Simulation summary

Within r2SCAN+rVV10, MnSbTe3 (space group Pnma) is found to have a mean Bader basin volume (Mn) of 13.2 Å³, a mean Bader basin volume (Sb) of 27.3 Å³ and a mean Bader basin volume (Te) of 35.7 Å³.

Sr2Pd3Ga intermetallic (space group P6_3/mmc) was studied in r²SCAN, where its mean Bader basin volume (Sr) equals 18.0 Å³, its mean Bader basin volume (Pd) equals 23.0 Å³ and its mean Bader basin volume (Ga) equals 18.2 Å³.

Within r2SCAN+rVV10, Cs3Bi2I6Cl3 (space group P-3m1) is found to have a mean Bader basin volume (Cs) of 42.1 Å³, a mean Bader basin volume (Bi) of 22.9 Å³, a mean Bader basin volume (I) of 50.1 Å³ and a mean Bader basin volume (Cl) of 36.3 Å³.

Within r²SCAN, Ba2RhPt intermetallic (space group Amm2) is found to have a mean Bader basin volume (Ba) of 29.9 Å³, a mean Bader basin volume (Rh) of 30.8 Å³ and a mean Bader basin volume (Pt) of 33.4 Å³.

Lu5NiPb3 intermetallic (space group P6_3/mcm) was studied in r²SCAN, where its mean Bader basin volume (Lu) equals 17.3 Å³, its mean Bader basin volume (Ni) equals 22.9 Å³ and its mean Bader basin volume (Pb) equals 38.6 Å³.

Within r²SCAN, TiMo8 intermetallic (space group I4/mmm) is found to have a mean Bader basin volume (Ti) of 10.1 Å³ and a mean Bader basin volume (Mo) of 16.3 Å³.

Within r²SCAN, the vanadium indium silicide V6InSi (space group Pm-3) is found to have a mean Bader basin volume (V) of 12.3 Å³, a mean Bader basin volume (In) of 20.3 Å³ and a mean Bader basin volume (Si) of 18.5 Å³.

cubic Laves phase YbFe2 was studied in r²SCAN, where its mean Bader basin volume (Yb) equals 15.7 Å³ and its mean Bader basin volume (Fe) equals 17.1 Å³.

C10H4N2S4 (space group P2_1/c) was studied in r2SCAN+rVV10, where its mean Bader basin volume (C) equals 10.8 Å³, its mean Bader basin volume (H) equals 5.9 Å³, its mean Bader basin volume (N) equals 21.3 Å³ and its mean Bader basin volume (S) equals 23.0 Å³.

Y6AsP2Te3 (space group C2/m) was studied in r2SCAN+rVV10, where its mean Bader basin volume (Y) equals 16.1 Å³, its mean Bader basin volume (As) equals 33.5 Å³, its mean Bader basin volume (P) equals 31.8 Å³ and its mean Bader basin volume (Te) equals 39.5 Å³.

Within r²SCAN, Ac2P3N7 (space group C2/c) is found to have a mean Bader basin volume (Ac) of 21.7 Å³, a mean Bader basin volume (P) of 3.6 Å³ and a mean Bader basin volume (N) of 14.6 Å³.

the thulium platinum arsenide TmPtAs (space group P6_3/mmc) was studied in r²SCAN, where its mean Bader basin volume (Tm) equals 14.6 Å³, its mean Bader basin volume (Pt) equals 23.1 Å³ and its mean Bader basin volume (As) equals 20.5 Å³.